At the HSE06 level, Ag2Al2SeS3 [C2] shows a mean distance from Al to its 4 nearest neighbours of 2.295 Å.
According to r²SCAN, GaAl₂InP₄ [Pmm2] has a mean distance from Al to its 4 nearest neighbours of 2.379 Å.